First-principles data

According to DFT (r2SCAN), Pt3Si (space group I4/mcm) has a net magnetic moment of 0.0 μB per atom.